Within v2-sregTM, VSe (vanadium monoselenide) in P63/mmc, no. 194 (+2.4% (10-10) biaxial strain, out-of-plane dimension fixed) (remark: not the ground state) is found to have a near-Fermi-level density of states (DOS, window half-width ≈ 0.2 eV) of 0.212 states/eV per atom, an average band velocity magnitude at E_F of 2.327 10⁵ m/s, a spin polarisation in the vicinity of the Fermi level of 23.75 % and a largest atomic spin magnetic moment of 2.590 μB.
Within HSE06, C4MoSi2Ti in P3m1, no. 156 is found to have a near-Fermi-level density of states (DOS, window half-width ≈ 0.2 eV) of 0.136 states/eV per atom.
ordered Pd2AgZn0.5Hg0.5 in P4/mmm, no. 123 was studied in r²SCAN+SOC, where its near-Fermi-level density of states (DOS, window half-width ≈ 0.2 eV) equals 0.239 states/eV per atom.
Within MVS, Co3CuNb2 in R-3m, no. 166 (-1% biaxial strain parallel to (10-10)) is found to have a near-Fermi-level density of states (DOS, window half-width ≈ 0.2 eV) of 1.299 states/eV per atom.
rock-salt HgSe in Fm-3m (at 1.5 GPa) was studied in HSE06, where its near-Fermi-level density of states (DOS, window half-width ≈ 0.2 eV) equals 0.392 states/eV per atom and its average band velocity magnitude at E_F equals 6.788 10⁵ m/s.
antiperovskite AlCLu3 in Pm-3m, no. 221 was studied in r2SCAN, where its near-Fermi-level density of states (DOS, window half-width ≈ 0.2 eV) equals 0.123 states/eV per atom, its Hill-averaged shear modulus G_H equals 80.90 GPa, its VRH Young's modulus equals 188.8 GPa, its stiffness matrix element C11 equals 216.2 GPa, its stiffness matrix element C12 equals 33.57 GPa and its stiffness matrix element C44 equals 74.63 GPa.
Within r2SCAN, Gd2MoO2 in I4/mmm, no. 139 (uniaxially strained by -1% along [001]) is found to have a near-Fermi-level density of states (DOS, window half-width ≈ 0.2 eV) of 0.123 states/eV per atom, a spin polarisation in the vicinity of the Fermi level of -42.24 % and a largest atomic spin magnetic moment of 6.783 μB.
Within SCAN, A15 Cr3Ge (uniaxially strained by +1% along [111]) is found to have a near-Fermi-level density of states (DOS, window half-width ≈ 0.2 eV) of 0.706 states/eV per atom, a strain energy per atom of 1.161 meV atom⁻¹ and a σ_uniaxial (tensile > 0) of 3.364 GPa.